crystal, system, method, remark, "log10 D_eff [cm²/s] (T = 100 °C, EF = CBM, trapping at q = -1)", "log10 D_eff [cm²/s] (T = 200 °C, EF = CBM, trapping at q = -1)", "log10 D_eff [cm²/s] (T = 300 °C, EF = CBM, trapping at q = -1)", "log10 D_eff [cm²/s] (T = 400 °C, EF = CBM, trapping at q = -1)"
hydrogen interstitial (H_i) in amorphous In-Hf oxide with In:Hf = 5:1, "structure 4, 155 atoms per cell", HISS + transition-state theory with r2SCAN prefactors, "a learned potential made the glass; the activation energy is too high, to judge by measurements on In-Ga-Zn oxides", -21.0, -16.8, -14.0, -12.1